First-principles data

Formula & Symmetry & System & Functional & Remark & E_f [eV] \\
\hline
PdPt3Ge2 & No. 26 & neutral vacancy on the Pt sublattice (V_Pt) (site 3 of 3), relative to the pure elements, supercell of 24 atoms & r²SCAN+SOC & doubtful: it includes the strain energy of another functional's geometry & 0.29 \\
WMo2SnS8 & P-6m2 & neutral S vacancy (site 1 of 4), 48-atom cell, from the pure elements & r²SCAN+D3(BJ) & - & 4.02 \\
scandium sesquitelluride & No. 2 & neutral vacancy on the Sc sublattice (V_Sc) (site 1 of 2), tellurium-rich, 30 atoms/cell & r2SCAN & - & 1.13 \\
Nb5Mo4Al & No. 123 & neutral C at an interstitial site (C_i), relative to the pure elements, supercell of 40 atoms & HSE06 & doubtful: it includes the strain energy of another functional's geometry & 0.55 \\